According to PBEsol+SOC + Landauer transport, the Σ29 (730)[001] symmetric tilt grain boundary in fcc Ir (remark: the same calculation in r2SCAN missed its lab check) has a RA product of 0.714 fΩ m², an average reflection probability R of 58.3 % and a Landauer–Büttiker conductance per unit area of 0.8156 ×10¹⁵ S/m².